Simulation summary

At the PBE0-D3(BJ)//ωB97X-D3(BJ) level, the gas-phase dissociative electron attachment e⁻ + Mo(NtBu)H2 → Mo(NtBu)H + H⁻ (remark: not checked against measurements) shows a thermochemical threshold energy at 0 K of 2.10 eV.

According to ωB97M-V//ωB97X-D3(BJ), the gas-phase electron-impact dissociative ionization e + CH3CF=CH2 → H⁺ + CH3CFCH + 2e (parent molecule: 2-fluoropropene) has a thermochemical threshold energy at 0 K of 18.37 eV.